DFT results

Formula; Symmetry; System; Method; Remark; Substitution energy [eV]
Ba2As; #62; Ge incorporated on the As sublattice (Ge(As)), 1-in-8 replacement; OFR2; doubtful: it includes the strain energy of another functional's geometry; 1.11
Sn2Si2Ge3; Cm; Sb substituting for Si (site 2 of 4), 1 in 12; r2SCAN; doubtful; 0.57
Pb3Zr5Te; #193; Ta incorporated on the Zr sublattice (Ta(Zr)) (8-fold site), 1-in-20 replacement; HSE06; -; 1.55
ZrScN2; #166; C incorporated on the N sublattice (C(N)), 1-in-14 replacement; r2SCAN+D3(BJ)-ATM; -; 2.11
W2Nb2Ge3Si5; #25; As incorporated on the Ge sublattice (As(Ge)) (site 2 of 3), 1-in-6 replacement; PBEsol; -; -0.15
AlGa5N4P2; #146; Fe incorporated on the Ga sublattice (Fe(Ga)) (next to 4 N), 1-in-10 replacement; r2SCAN+rVV10; -; 1.36
PtZnCaGe2; #119; Sc incorporated on the Ca sublattice (Sc(Ca)), 1-in-5 replacement; PET-OMAD-S (machine-learned potential); -; 0.35
silicon ditelluride; -; Al incorporated on the Si sublattice (Al(Si)) in a sheet, 1-in-8 replacement; BLYP; doubtful: it includes the strain energy of another functional's geometry; -0.75
K4HClBr2; P2/m; Se substituting for Cl, 1 in 4; r2SCAN+D4; -; 3.46
CuSrO2; #63; La incorporated on the Sr sublattice (La(Sr)), 1-in-8 replacement; PBEsol; -; -1.43
Sn3AgRh4La2; #21; Pb incorporated on the Sn sublattice (Pb(Sn)) (8-fold site), 1-in-9 replacement; r2SCAN; -; 0.55
CsCl-type InPd; -; Fe incorporated on the Pd sublattice (Fe(Pd)), 1-in-16 replacement; MS-B86bl; doubtful: it includes the strain energy of another functional's geometry; 1.48
tetradymite-type Sb2SeTe2; -; Ca incorporated on the Sb sublattice (Ca(Sb)), 1-in-14 replacement; LDA; doubtful: it includes the strain energy of another functional's geometry; -2.78
CuNiLa2Ge4; #5; Pb incorporated on the Ge sublattice (Pb(Ge)) (site 2 of 4), 1-in-16 replacement; PBEsol; -; 1.11
Fe3MnB4; #25; Cu incorporated on the Fe sublattice (Cu(Fe)) (site 3 of 3), 1-in-12 replacement; PBEsol; -; 1.59
Re3TaS4Te4; #160; Sb incorporated on the S sublattice (Sb(S)) (next to 3 Re), 1-in-16 replacement; PBEsol; -; 1.76
FeNb2B2; #127; Ni incorporated on the Fe sublattice (Ni(Fe)), 1-in-6 replacement; r2SCAN; -; 0.05
SrSnS2; Pmc21; P substituting for S (next to 4 Sn and 2 Sr), 1 in 16; MACE-MPA-0 (machine-learned potential); -; 1.47
Hf8C3N4; C2/m; Sn substituting for Hf (next to 1 C and 4 N), 1 in 16; r2SCAN+D3(BJ); -; 5.27
ZrSe2; P4/nmm; Sb substituting for Se (8-fold site), 1 in 16; PBEsol; doubtful: it relaxed to a cell whose proportions differ from the given one's by over 8%; 1.60
pentaniobium trisilicide; #69; Mg incorporated on the Nb sublattice (Mg(Nb)) (11-fold site), 1-in-20 replacement; PBEsol; doubtful; 1.68
Cr5MgSe8; #119; vanadium incorporated on the Cr sublattice (4-fold site), 1-in-10 replacement; MACE-MPA-0 (machine-learned potential); -; -0.12
La4Pt3Ni; Pmm2; Pd substituting for Ni, 1 in 4; PET-OMat-S (machine-learned potential); -; -1.06
AlB2-type magnesium diboride; -; Ag incorporated on the Mg sublattice (Ag(Mg)), 1-in-24 replacement; HSE06; doubtful: it includes the strain energy of another functional's geometry; 2.11